{"compound": "melt-quenched amorphous silicon yttrium aluminum oxynitride (Y/(Si+Y+Al) = 0.14, Al/(Si+Y+Al) = 0.05, N/(N+O) = 0.19)", "method": "r2SCAN+rVV10", "remark": "a learned potential made the glass", "harmonic phonon specific heat at 500 K [kJ/(kg K)]": 0.852, "harmonic phonon specific heat at 600 K [kJ/(kg K)]": 0.906}
{"compound": "amorphous W51Ti49", "method": "DFT-r2SCAN", "remark": "a learned potential made the glass; some cells are partly ordered", "harmonic phonon specific heat at 500 K [kJ/(kg K)]": 0.208, "harmonic phonon specific heat at 600 K [kJ/(kg K)]": 0.210}
{"compound": "amorphous Sb52Se21Te14S13", "method": "r2SCAN+rVV10", "remark": "a learned potential made the glass; its conductivities tend to be high", "Cahill-Pohl lower limit to the thermal conductivity at 300 K [W/m-K]": 0.26, "high-temperature amorphous limit of thermal conductivity (Cahill–Pohl) [W/m-K]": 0.27, "longitudinal sound velocity [km/s]": 2.31, "transverse speed of sound [km/s]": 1.24}
{"compound": "melt-quenched amorphous Ga0.17As0.23Se0.6", "method": "r2SCAN with HSE06's shift", "remark": "a learned potential made the glass; this method failed a lab check: Tauc gap, between like materials", "calculated Tauc band gap [eV]": 1.499}